{"compound": "α-NaSbS₂", "method": "r2SCAN meta-GGA", "electron band mass [m0]": 0.33}
{"compound": "triclinic cobalt rhodium phosphide (Co₃RhP₈)", "space_group": "#1", "method": "r2SCAN meta-GGA", "ρ [g cm⁻³]": 5.40, "E_compound − E_competing phases [meV atom⁻¹]": 20, "E_coh [eV/atom]": 4.45}
{"compound": "orthorhombic YAsSe", "space_group": "#62", "method": "r2SCAN meta-GGA", "enthalpy of formation [eV/atom]": -1.66}
{"compound": "orthorhombic barium nitride (BaN₂)", "space_group": "#62", "method": "r²SCAN+D3", "net magnetization [μ_B/atom]": 0.00}
{"compound": "tetragonal palladium copper hydride (Pd₃CuH₂)", "space_group": "#115", "method": "anisotropic Eliashberg theory in PBEsol", "T_c obtained by solving the anisotropic Eliashberg equations [K]": 0.0}
{"compound": "černýite (Cu₂CdSnS₄)", "method": "r2SCAN meta-GGA", "mean effective mass m* of the heavier charge carrier [m0]": 0.90}
{"compound": "rhombohedral calcium cobalt manganese oxide (Ca₂CoMnO₆)", "space_group": "#148", "method": "r²SCAN+U", "ρ [g cm⁻³]": 4.70, "E_compound − E_competing phases [meV atom⁻¹]": 84}
{"compound": "hexagonal intermetallic TmZn₅", "space_group": "#191", "method": "r²SCAN, quasi-harmonic to first order", "mean linear thermal expansion coefficient at room temperature from r2SCAN [×10⁻⁶ K⁻¹]": 17.0, "mean α_L (r²SCAN, 300–1000 K) [×10⁻⁶ K⁻¹]": 17.5, "thermodynamic Gruneisen parameter γ_th at room temperature from the r2SCAN meta-GGA": 1.92, "isochoric temperature derivative of pressure at room temperature from r2SCAN [MPa/K]": 4.72}
{"compound": "tetragonal intermetallic Co₄Cu₃Be₂Al₃", "space_group": "#123", "method": "r2SCAN meta-GGA", "maximum local magnetic moment [μ_B]": 0.64, "magnetization [T]": 0.00, "abs(P(E_F)) [%]": 0.0, "E(lowest non-FM order) − E(FM) [meV per magnetic atom]": -8}
{"compound": "trigonal sodium barium lutetium fluoride (NaBaLuF₆)", "space_group": "#149", "method": "HSE06, on the structure from r²SCAN", "electronic contribution to the relative permittivity at the HSE06 level": 1.96}
{"compound": "rhombohedral PbBi₂Po₂Te₂", "space_group": "#166", "method": "r²SCAN+rVV10", "minimum optical vibrational frequency [cm^-1]": 28, "wavenumber of the highest vibrational mode at the Brillouin zone center with TO–LO splitting [cm^-1]": 130}
{"compound": "orthorhombic intermetallic HfAuAl", "space_group": "#62", "method": "r2SCAN meta-GGA", "ρ [g cm⁻³]": 12.45, "E_compound − E_competing phases [meV atom⁻¹]": 29, "E_coh [eV/atom]": 5.07, "DOS at E_F [per eV per atom]": 0.39}